Computed values

DFT-r2SCAN run on TaCuBa2O6 (Fm-3m, No. 225) finished: density = 7.79 g/cm³, cohesive energy = 5.90 eV/atom
DFT-PBE run on InPt2Eu (Cmc2_1, No. 36) finished: density = 12.72 g/cm³, energy above competing phases = 86 meV/atom, cohesive energy = 4.57 eV/atom, states at Fermi level = 0.74 per eV per atom
DFT-r2SCAN run on AlCuNb (Amm2, No. 38) finished: density = 6.98 g/cm³, energy above competing phases = 35 meV/atom, cohesive energy = 4.97 eV/atom, states at Fermi level = 0.46 per eV per atom
DFT-r2SCAN run on MnLu2S4 thiospinel finished: density = 5.47 g/cm³, energy above competing phases = -6 meV/atom, cohesive energy = 5.37 eV/atom; vs measured: density = 5.44 g/cm³ (spinel)
DFT-r2SCAN run on YbLiAs (P-62m, No. 189) finished: density = 7.02 g/cm³, energy above competing phases = -52 meV/atom, cohesive energy = 3.36 eV/atom, states at Fermi level = 0.12 per eV per atom
DFT-PBE run on LiCN (Pnma) finished: density = 1.00 g/cm³, energy above competing phases = 302 meV/atom, cohesive energy = 5.18 eV/atom; vs measured: density = 1.025 g/cm³ (orthorhombic)
DFT-r2SCAN run on ZnNaAs (P6_3/mmc, No. 194) finished: density = 4.17 g/cm³, energy above competing phases = -94 meV/atom, cohesive energy = 2.35 eV/atom
r2SCAN+rVV10 run on Al2CdTe4 (I-42m, No. 121) finished: density = 5.02 g/cm³, energy above competing phases = 16 meV/atom, cohesive energy = 3.23 eV/atom; vs measured: Al2CdTe4 (defect chalcopyrite or defect stannite): density = 5.1 g/cm³ (298 K)
DFT-PBE run on Tl3Ho4 (I-43d, No. 220) finished: density = 10.50 g/cm³, energy above competing phases = 94 meV/atom, states at Fermi level = 1.44 per eV per atom
DFT-PBEsol run on Fe2GaAl (Fm-3m) finished: density = 7.49 g/cm³, states at Fermi level = 1.00 per eV per atom
r2SCAN+U run on strontium nickel molybdate (Sr2NiMoO6) (I4/m, No. 87) finished: density = 5.80 g/cm³, energy above competing phases = -30 meV/atom
DFT-r2SCAN run on MnZr2N3 (Immm) finished: density = 6.98 g/cm³, energy above competing phases = 65 meV/atom, cohesive energy = 6.28 eV/atom, states at Fermi level = 0.28 per eV per atom
DFT-r2SCAN run on silver tantalate (AgTaO3) (Pnma, No. 62) finished: density = 9.24 g/cm³, energy above competing phases = -1 meV/atom, cohesive energy = 6.10 eV/atom; vs measured: AgTaO3 (perovskite type): density = 9.244 g/cm³ (X-ray cell volume)
r2SCAN+rVV10 run on PbAgI3 (R-3, No. 148) finished: density = 6.22 g/cm³, energy above competing phases = 32 meV/atom, cohesive energy = 2.64 eV/atom
DFT-PBE run on BiCs (P4_122, No. 91) finished: density = 3.96 g/cm³, energy above competing phases = 55 meV/atom, cohesive energy = 1.97 eV/atom
r2SCAN+rVV10 run on Th2SbN2 (I4/mmm, No. 139) finished: density = 9.07 g/cm³, energy above competing phases = -28 meV/atom, cohesive energy = 6.79 eV/atom, states at Fermi level = 0.18 per eV per atom; vs measured: density = 9.17 g/cm³ (U2N2Sb type, X-ray density)
DFT-r2SCAN run on MnCu3K4F12 (P4_2/mmc, No. 131) finished: density = 3.89 g/cm³, energy above competing phases = -1 meV/atom, cohesive energy = 3.99 eV/atom
DFT-PBEsol run on Ti7CrFe8 (Pm-3m) finished: density = 7.10 g/cm³, states at Fermi level = 0.49 per eV per atom
r2SCAN+rVV10 run on AgTcCl6 (R-3) finished: density = 3.89 g/cm³, energy above competing phases = -1 meV/atom, cohesive energy = 3.07 eV/atom, states at Fermi level = 0.52 per eV per atom
DFT-r2SCAN run on CoSr2O3F (P4/nmm, No. 129) finished: density = 5.21 g/cm³, energy above competing phases = 35 meV/atom, cohesive energy = 5.20 eV/atom
DFT-r2SCAN run on RuPS (P2_1/c, No. 14) finished: density = 6.04 g/cm³, energy above competing phases = 12 meV/atom, cohesive energy = 4.90 eV/atom; vs measured: density = 6.04 g/cm³ (arsenopyrite type, 298 K, X-ray density)
DFT-r2SCAN run on potassium bifluoride (KHF2) (Cmc2_1, No. 36) finished: density = 2.41 g/cm³, energy above competing phases = 12 meV/atom, cohesive energy = 3.65 eV/atom; vs measured: KHF2 (tetragonal, I4/mcm): density = 2.37 g/cm³ (298 K)
DFT-r2SCAN run on Ni3LiSi (R3m, No. 160) finished: density = 6.78 g/cm³, energy above competing phases = 38 meV/atom, cohesive energy = 4.39 eV/atom, states at Fermi level = 0.68 per eV per atom
DFT-r2SCAN run on YLiTeSe (R3m, No. 160) finished: density = 4.83 g/cm³, energy above competing phases = 17 meV/atom, cohesive energy = 4.36 eV/atom